DFT (PBE) run on γ-N3Nb4 finished: density of states within about 0.4 eV of the Fermi energy = 0.410 states/eV per atom
DFT (PBE) run on BInSc3 [R-3m], Ga substitutional on B, 1 in 7 (remark: doubtful: the average over energy may be far from the value at the Fermi level itself, and can even change the other way) finished: density of states within about 0.4 eV of the Fermi energy = 0.822 states/eV per atom